Calculated properties

HfZrSn2S8 (C2/m) / r²SCAN+rVV10 (remark: doubtful: it includes the strain energy of another functional's geometry) / ΔH<sub>mix</sub> relative to ZrSnS<sub>4</sub> (P2/m) and HfSnS<sub>4</sub> (P2/m): 0.235 meV/atom